With RPBE, we obtain for Li (metallic lithium) in No. 229 a cell length a of 3.480 Å. As measured, Li (Im-3m) has a = 3.509 Å (298 K, isotopically 7Li). Calculations on a B atom (bonded to 3 F, and to O of the surface) of intact adsorbed BF3 on α-cristobalite SiO2(101) with 4.9 single silanols per nm² (coverage 0.61 per nm²) with HSE06 ΔSCF on r²SCAN+rVV10 geometries (remark: not checked against measurements) yield a B 1s XPS peak shift in binding energy, referenced to B with 3 bonded F neighbours in BF₃ vapour of -2.23 eV. Calculations on a free-standing (011) film of 8 cation layers cut from polar orthorhombic (Pca21) Hf0.5Zr0.5O2 (polar axis c, Hf and Zr in alternate planes, with 1 × (NH2⁻ added on the positive face and H⁺ added on the negative face) per 37 Å² cell) with one-shot HSE06 on r²SCAN+rVV10 orbitals and geometries (remark: not checked against measurements; sensitive to the arrangement of H; the k-mesh can miss a band edge) yield an E_vac − E_CBM(bulk) at the positive polar face of 2.04 eV and an electron affinity from the bulk CBM at the negative polar surface of 1.11 eV. With PBEsol on r²SCAN geometries, we obtain for an added Ir atom in a-Mo₂C (starting positions at the largest voids, after relaxation, mean over sites) (remark: the same calculation in r2SCAN missed its lab check; a learned potential made the glass; other atoms move most in some hops; single hops understate the barrier to diffusion) a min Em (single hop) of 2.25 eV and a solution energy at the easiest hop's saddle against bulk Ir of 3.01 eV.